Simulation summary

compound; symmetry; system; method; remark; result
Si(001)-(2×1):H surface (termination intact outside the sites involved); -; "band of the Si-Cl stretch of Cl bonded to Si (mixed with the motion of the slab's own bonds; one mode per cell) at the reacting site before the step Cl* + H* → HCl(g) (with both atoms from the first of two neighbouring top atoms that aren't dimerised (SiH-Cl and SiH-H); each site atom also has an outer H), supercell cross-section 2.4 nm²"; PBEsol; -; average length of the bonds undergoing the stretching vibration 2.078 Å
Pt(111) with a terrace F coverage of 0.9 nm⁻²; -; etch step *Pt + *F → PtF(g) (the Pt is an adatom, and takes F from the terrace), 1.07 nm^2 surface supercell; r2SCAN+rVV10; "not checked against measurements; another form of the site takes a further ligand with no barrier; its electronic state is in doubt; the saddle may be that of another motion"; "E_act 0.22 eV; energy barrier of the back reaction from the adsorbed products 1.10 eV"
non-crystalline In–Ga–Zn oxide with [In]:[Ga]:[Zn] = 4:1:1; -; "Zn atom (bonded to 4 O; 3.07 Å from the defect) at an O vacancy holding one H (charge -1; as H on metal; the missing O was bonded to 3 In and 1 Zn; nearest metals Ga at 1.7 Å, In at 1.7 Å, In at 2.5 Å, In at 2.9 Å and Zn at 3.2 Å)"; r2SCAN; "such values missed their lab check; a learned potential made the glass; metals trap two of the electrons, and in HSE06 such forms are almost never as stable as charge +1"; "⁶⁷Zn quadrupole coupling constant (C_Q) -13.6 MHz; EFG tensor asymmetry 0.58"
amorphous Si3N4 with surface densities of 4.3 NH2 and 4.3 NH per nm²; -; "reaction N-H* + Ru(EtCp)(dmpd) → N-Ru(EtCp)* + Hdmpd (Ru(EtCp)(dmpd) = (2,4-dimethylpentadienyl)(ethylcyclopentadienyl)ruthenium) at a full inhibitor layer of acetic acid (bound by AcOH + NH2* → C2H3O2* + NH3; 4.3 per nm²), less one molecule per cell,, simulation cell cross-section 1.16 nm²"; optB88-vdW//r2SCAN+rVV10; "not checked against measurements; its edge-sharing tetrahedra may be unusually reactive; one patch of a glass that a learned potential made; the slab has a lower form"; "adsorbed-product state energy with respect to the isolated reactants 0.75 eV; overall reaction energy, separated reactants to separated products 1.52 eV"
MoOBr2(ads) on Mo(111); -; -; r2SCAN+rVV10//rev-vdW-DF2; the same calculation in rev-vdW-DF2 missed its lab check; "binding energy to the surface (negative if bound) -6.98 eV; formation energy w.r.t. Mo(s) + HBr(g) + H2O(g) + H2(g) -6.19 eV"
potassium–bismuth neutral-atom pair in isolation; -; most stable electronic state found, E = 0 for the dissociated atoms; scalar-relativistic Hartree-Fock; "not checked against measurements; lacks spin-orbit coupling, which matters here"; "interatomic potential energy U(r) at r = 1.8 Å 13.59 eV; interatomic potential energy U(r) at r = 2 Å 7.760 eV; interatomic potential energy U(r) at r = 2.2 Å 4.752 eV; interatomic potential energy U(r) at r = 2.4 Å 2.587 eV; interatomic potential energy U(r) at r = 2.6 Å 1.366 eV; interatomic potential energy U(r) at r = 2.8 Å 0.668 eV"
antiparallel SnSe2 homobilayer with the stacking sequence AbC AcB; -; strain: +4% biaxial, stacking order: bottom → top, anions: uppercase; HSE06 on r2SCAN+rVV10 geometries; not checked against measurements; computed electronic band gap 1.34 eV
first intermediate in the aqueous cleavage of the Si-N bond of Si(NH2)2(OH)-NHSiH3 (a cluster model of silicon nitride) by HF with acetic acid; -; "3 further explicit waters, etchant at 1 mol/L, its parts already together, associative path; at this point: adduct"; ωB97M-V/SMD//B3LYP-D4; -; "Si-N WBO (bond to leaving group) 0.78; intrinsic atomic orbital partial charge on the central silicon atom 1.82 e; IAO charge q(N) of the leaving atom -1.18 e; Wiberg bond index of the newly formed Si–F bond 0.48"
cubic Pt3In7; Im-3m; r2SCAN-relaxed structure; PBEsol; -; "ballistic conductance per unit area across the (001) plane 0.385 ×10¹⁵ S/m²; ballistic conductance per unit area across the (110) plane 0.357 ×10¹⁵ S/m²; ballistic conductance per unit area across the (111) plane 0.362 ×10¹⁵ S/m²"
fluorine–sulfur neutral-atom pair in isolation; -; lowest electronic state found, head-on collision, vs. center-of-mass energy; scalar-relativistic r2SCAN; not checked against measurements; "minimum internuclear distance at a collision energy of 1 eV 1.226 Å; minimum internuclear distance at a collision energy of 3 eV 1.179 Å; minimum internuclear distance at a collision energy of 10 eV 1.076 Å; minimum internuclear distance at a collision energy of 30 eV 0.933 Å; minimum internuclear distance at a collision energy of 100 eV 0.746 Å; minimum internuclear distance at a collision energy of 300 eV 0.554 Å"
TiCl4 adsorption on SH- and H-covered Ge(100)-2×1, one SH and one H per dimer, all SH on the same side of the row; -; molecularly adsorbed at 0.78 per nm²; RPBE-D3//r2SCAN+rVV10; not checked against measurements; ΔE_ads (negative means binding) -0.36 eV
nitrogen vacancy near the Si3N4/Si(001) interface; -; 0.3 Å deep in amorphous Si3N4 measured from interface 1, site bonded to 3 Si atoms, Fermi level at the VBM of Si, N2 molecules as reservoir; HISS; "one site in one model; the carrier is trapped on other atoms nearby; the defect moves or rebonds away from this site; not converged with the cell's size; not checked against measurements"; formation energy (q = 0) 3.44 eV
gas-phase electron-impact dissociative ionization e + ZnH(NH2) → Zn(NH2)⁺ + H + 2e; -; -; CCSD(T)//ωB97X-D3(BJ); not checked against measurements; thermochemical threshold at 0 K 11.44 eV
gas-phase dissociation ZnMeBr → ZnBr + CH3; -; -; B2GP-PLYP-D3(BJ)//ωB97X-D3(BJ); not checked against measurements; bond dissociation energy (BDE) at 0 K 3.06 eV
gaseous SO2Cl; -; name: chlorodioxosulfur; binary-encounter-Bethe (BEB) theory on Hartree-Fock orbitals with an ωB97M-V threshold; not checked against measurements; "σ_ion (total, electron impact, 12 eV) 0.0398 Å²; σ_ion (total, electron impact, 15 eV) 0.336 Å²; σ_ion (total, electron impact, 20 eV) 1.64 Å²; σ_ion (total, electron impact, 30 eV) 4.13 Å²; σ_ion (total, electron impact, 50 eV) 6.58 Å²; σ_ion (total, electron impact, 70 eV) 7.39 Å²"
alpha-quartz SiO2; -; P-vacancy pair (P_{Si}–Va_{O}), overall spin moment 1 μB when the defect charge is 0, 0 μB when it is -1, metastable arrangement when it is -1; r2SCAN; -; "mass-weighted displacement ΔQ between charge states 0 and -1 2.65 amu^½ Å; largest single-atom relaxation between charge states 0 and -1 0.31 Å"
chlorine–hafnium neutral-atom pair in isolation; -; most stable electronic state found, E = 0 for the dissociated atoms; scalar-relativistic MP2; "not checked against measurements; lacks spin-orbit coupling, which matters here"; "interatomic potential energy U(r) at r = 1 Å 127.5 eV; interatomic potential energy U(r) at r = 1.1 Å 82.21 eV; interatomic potential energy U(r) at r = 1.2 Å 53.49 eV; interatomic potential energy U(r) at r = 1.3 Å 33.63 eV; interatomic potential energy U(r) at r = 1.4 Å 20.45 eV; interatomic potential energy U(r) at r = 1.5 Å 11.56 eV"
the Ru adatom on Ru/Si-terminated CsCl-type RuSi(110); -; ideal cut; RPBE; "not checked against measurements; its lowest form is Ru on Si's site plus Si adatom; uses lower magnetic states in which it wasn't relaxed"; effective formation energy at 300 °C relative to the stoichiometric bulk crystal 2.75 eV
reaction Ru(acac)2(CO)2* → Ru(acac)2(CO)* + CO* on Ru(0001); -; acac: acetylacetonate; r2SCAN+rVV10//rev-vdW-DF2; the same calculation in rev-vdW-DF2 missed its lab check; "E_TS − E_IS, with the adsorbed reactant as initial state 0.24 eV; E_a,app (from the gas-phase reactant) -3.46 eV"
gas-phase reaction SiH2(NHtBu)2 + NH3 → SiH2(NH2)(NHtBu) + tBuNH2; -; -; ωB97M(2)//PBE0-D3(BJ); "not checked against measurements; the barrier from the reactants' complex may be much higher"; enthalpy of activation, ΔH‡, at T = 298 K for a single step, with separated reactants as the zero of enthalpy 114.4 kJ/mol
neon–sodium neutral-atom pair in isolation; -; lowest state found, a positive value means Na is the positive end of the dipole; scalar-relativistic r2SCAN; -; "dipole moment μ at an interatomic distance of 1.4 Å -1.92 D; dipole moment μ at an interatomic distance of 1.5 Å -1.98 D; dipole moment μ at an interatomic distance of 1.6 Å -2.01 D; dipole moment μ at an interatomic distance of 1.8 Å -1.98 D; dipole moment μ at an interatomic distance of 2 Å -1.85 D; dipole moment μ at an interatomic distance of 2.2 Å -1.66 D"
a free-standing (-101) film of 8 cation layers cut from monoclinic (P21/c) ZrO2; -; with 4 H2O taken up on each face per 35 Å² cell; LDA on r2SCAN+rVV10 geometries; "not checked against measurements; some molecules are loosely bound and turn easily; sensitive to the arrangement of H"; abs. face-to-face vacuum-level offset 0.00 eV
AlN; -; substitutional P impurity at the Al site, net charge +2 e; PBEsol; -; "P self-force constant along the softest principal axis 37.2 eV/Å²; on-site force constant of P along the intermediate principal axis 38.7 eV/Å²; on-site force constant of P along the stiffest direction 38.7 eV/Å²"
clean TiN(100); -; "N atom (in C9H24HfN3; bonded to 2 C and Hf) of the adsorbed product of the step Hf(NEtMe)4 → Hf(NEtMe)3* + NEtMe*, adsorbed at an areal density of 0.86/nm²"; r2SCAN+rVV10; the product may have lower forms; "shortest N–C bond length 1.45 Å; largest bonded N–C distance 1.46 Å; bond distance R(N–Hf) 2.04 Å; vertical distance above the highest heavy atom of the adsorbate-free surface 3.3 Å"